crystal & system & theory & remark & quadrupole coupling C_Q of ²H [MHz] & field-gradient asymmetry η \\
\hline
amorphous In-Ga-Zn oxide (In:Ga:Zn = 3:2:1) & H atom (neighbours In at 1.79 Å (which has 5 O), Ga at 1.97 Å (4 O), Zn at 2.00 Å (4 O); nearest O at 2.16 and 2.42 Å) at interstitial H (charge -1; as H on metal; nearest metals In at 1.8 Å, Ga at 2.0 Å, Zn at 2.0 Å, Ga at 2.8 Å and Ga at 3.1 Å) & LAK on r2SCAN geometries & such values missed their lab check, which had only other elements; a learned potential made the glass; usually not the lowest form at this charge & 0.054 & 0.54 \\
amorphous InGaZnO$_{4}$ generated with a cooling rate of 3 K/ps & H atom (neighbours Zn at 1.56 Å (which has 3 O); nearest O at 2.57 and 2.69 Å) at an O vacancy holding one H (charge -1; as H on metal; the missing O was bonded to 1 In, 1 Ga and 1 Zn; nearest metals Ga at 1.6 Å, In at 1.9 Å, Zn at 1.9 Å, Ga at 3.2 Å and In at 3.5 Å) & LAK on r2SCAN geometries & such values missed their lab check, which had only other elements; a learned potential made the glass; metals trap two of the electrons, and in HSE06 such forms are almost never as stable as charge +1; includes a lasting rearrangement of the glass & 0.063 & 0.08 \\
amorphous In-Ga-Zn-O (In:Ga:Zn = 1:3:6) & H atom (neighbours Zn at 1.62 Å (which has 3 O), Zn at 1.67 Å (3 O); nearest O at 2.63 and 2.64 Å) at an O vacancy holding one H (charge -1; as H on metal; the missing O was bonded to 1 Ga and 3 Zn; nearest metals Zn at 1.7 Å, Ga at 1.8 Å, Zn at 2.1 Å, Zn at 2.1 Å and Ga at 3.4 Å) & r2SCAN & such values missed their lab check, which had only other elements; a learned potential made the glass; it may ionize in a larger cell; metals trap two of the electrons, and in HSE06 such forms are almost never as stable as charge +1 & 0.064 & 0.59 \\
amorphous In-Ga oxide (In:Ga = 2:1) & H atom (of a hydroxyl; nearest O at 0.974 and 1.72 Å; its O has In at 2.09 Å (which has 4 O), In at 2.35 Å (7 O), In at 2.53 Å (6 O)) at interstitial H (charge -1; as a hydroxyl; nearest metals Ga at 2.3 Å, In at 2.4 Å, In at 2.5 Å, In at 2.7 Å and In at 2.8 Å) & HSE06 on r2SCAN geometries & such values missed their lab check, which had only other elements; a learned potential made the glass; it may ionize in a larger cell; metals trap two of the electrons, and in HSE06 such forms are almost never as stable as charge +1 & 0.258 & 0.07 \\
amorphous In-Ga-Zn-O (In:Ga:Zn = 3:1:1) & H atom (of a hydroxyl; nearest O at 0.972 and 2.32 Å; its O has In at 2.21 Å (which has 6 O), In at 2.23 Å (6 O), In at 2.29 Å (6 O)) at interstitial H (charge +1; as a hydroxyl; nearest metals In at 2.6 Å, In at 2.6 Å, In at 2.6 Å, Ga at 2.7 Å and In at 2.8 Å) & LAK on r2SCAN geometries & such values missed their lab check, which had only other elements; a learned potential made the glass; includes a lasting rearrangement of the glass & 0.281 & 0.04 \\
amorphous In-Ga-Zn oxide (In:Ga:Zn = 1:2:1) & H atom (neighbours Ga at 1.60 Å (which has 3 O), Zn at 1.66 Å (3 O); nearest O at 2.47 and 2.75 Å; H at 2.23 Å) at an O vacancy holding two H (charge 0; as two H on metals; the missing O was bonded to 2 Ga and 1 Zn; nearest metals Zn at 1.7 Å, Ga at 1.9 Å, Ga at 2.1 Å, Ga at 3.1 Å and Zn at 3.3 Å) & r2SCAN & such values missed their lab check, which had only other elements; a learned potential made the glass & 0.100 & 0.17 \\
amorphous gallium-zinc oxide (2:1 Ga:Zn) & H atom (neighbours Zn at 1.72 Å (which has 3 O), Zn at 1.73 Å (3 O); nearest O at 2.65 and 2.85 Å) at interstitial H (charge -1; as H on metal; nearest metals Zn at 1.7 Å, Zn at 1.7 Å, Ga at 2.5 Å, Ga at 3.1 Å and Ga at 3.3 Å) & LAK on r2SCAN geometries & such values missed their lab check, which had only other elements; a learned potential made the glass; usually not the lowest form at this charge; includes a lasting rearrangement of the glass & 0.052 & 0.60 \\
amorphous Ga-Zn oxide (Ga:Zn = 1:5) & H atom (neighbours Zn at 1.78 Å (which has 3 O), Zn at 1.78 Å (3 O), Zn at 1.85 Å (3 O); nearest O at 2.89 and 2.92 Å) at an O vacancy holding one H (charge +1; as H on metal; the missing O was bonded to 4 Zn; nearest metals Zn at 1.6 Å, Zn at 2.0 Å, Zn at 2.1 Å, Zn at 2.9 Å and Zn at 3.5 Å) & LAK on r2SCAN geometries & such values missed their lab check, which had only other elements; a learned potential made the glass & -0.041 & 0.46 \\